| Formula | Symmetry | Case | Functional | Result |
|---|---|---|---|---|
| cubic Pd₂AgSn | Fm3̄m, cubic | - | SCAN | volume per atom 16 Å^3/atom |
| orthorhombic VPdAu | Pmmm, orthorhombic | superlattice with 1/1 periodicity | HSE06 | calculated bandgap 0.0 eV |